First-principles data

(01-1) PdHg3Mg8S12 surface (P1, triclinic) by DFT-r2SCAN (remark: may be polar) -> surface energy γ 0.6 J m-2
(10-11) BiPd2Se surface (P-6m2, hexagonal), another cut by r2SCAN+rVV10 -> surface energy γ 0.9 J m-2
BeAgZr (Cmcm, orthorhombic) by DFT-r2SCAN -> net magnetic moment μ 0.0 μ_B/atom
(0001) IrLa6O12 surface (R-3, rhombohedral) by r2SCAN+rVV10 -> semilocal EA 4.26 eV, ionization potential (semilocal DFT) 5.41 eV
Sn2BeMgP4 (I-4, tetragonal) by DFT-HSE06 -> calculated lowest direct bandgap 1.96 eV, calculated band-gap energy (incl. SOC) 1.86 eV, density 3.69 g/cm³, E_hull (compound itself excluded from the hull) 36 meV per atom
GaZnRh2 (P4/mmm, tetragonal) by DFT-r2SCAN -> K0 206 GPa
Ru7B3 (P63mc, hexagonal), face: (1 0 0), rich: B by DFT-PBEsol -> surface energy of the most stable (100) termination in the B-rich limit 2.88 J m-2, (100) work function (most stable termination, B-rich limit) 4.87 eV
Y3SnC (Pm-3m) by r2SCAN+rVV10 -> heat of formation -0.8 eV/atom
MgGeF6 (R-3, rhombohedral) by r2SCAN+rVV10 -> density 3.84 g/cm³, E_hull (compound itself excluded from the hull) -117 meV per atom, cohesive energy per atom 4.58 eV/atom
TlBiO3 (Pna21), (100) surface by band alignment in G0W0 (on r2SCAN's bands) (remark: about 0.6 eV less on a face of like energy) -> G₀W₀ ionisation potential (IP) 6.90 eV, EA (G0W0, most stable surface) 4.57 eV
CuAu-ordered GaAs0.5P0.5, Mg_{i} by the study of a defect in DD-RSH-CAM (with r2SCAN's lattice and size correction) -> DD-RSH-CAM donor transition level below the conduction band minimum 0.16 eV, DD-RSH-CAM energy separation between the deepest defect level and the nearer of the VBM and CBM 0.38 eV
BiAuBa2 (Fm-3m, cubic) by DFT-r2SCAN -> atomic volume 36 Å3/atom
ordered Ba0.4Ca0.6AlSi (P-6m2, hexagonal) by DFT-r2SCAN -> density 3.05 g/cm³, E_hull (compound itself excluded from the hull) -1 meV per atom, cohesive energy per atom 3.90 eV/atom, total DOS at the Fermi energy 0.39 per eV per atom
Ni7Co3 (C2/m, monoclinic) by DFT-r2SCAN -> heat of formation 0.0 eV/atom
PdNi2Hf2 (P4/mbm, tetragonal) by DFT-r2SCAN -> net magnetic moment μ 0.0 μ_B/atom
YMoNF (Pnma), no spin by DFT-r2SCAN -> density 5.62 g/cm³, cohesive energy per atom 5.54 eV/atom, total DOS at the Fermi energy 0.247 per eV per atom